Calculated properties

[LDA] Zr5Cu3 intermetallic (P4/mmm, No. 123): density of states within about 0.4 eV of the Fermi energy = 0.861 states/eV per atom
[HISS] magnesium gallium sulfide (Mg2Ga2S5) (P-3m1, No. 164), ultrathin sheet, layer count 2: electron affinity = 3.47 eV
[PBEsol] orthorhombic ZnSiN2 (Pna21), Ag substituting for Zn, 1 in 8: substitution energy E_sub = 3.53 eV
[mBJ] GeSi3 (Pmm2), neutral Si vacancy (next to 2 Ge and 2 Si), 32-atom cell (remark: doubtful: the moment doesn't fit the electron count, so bands are partly filled on this k-mesh): total spin magnetic moment of the cell = 0.630 μB, highest spin magnetic moment among all atomic sites = 0.197 μB